Calculated properties

| Crystal | Space group | Method | Lowest optical phonon frequency at Γ (imaginary shown as negative) [cm^-1] | Mean electronic dielectric constant ε∞ | Isotropically averaged refractive index n(λ → ∞) | measured |
|---|---|---|---|---|---|---|
| NaIO3 | R3m | DFT (PBEsol) | 44.19 | 3.933 | 1.983 | NaIO3 (orthorhombic, Pnma): refractive index = 1.58 (at 589 nm, least principal value) |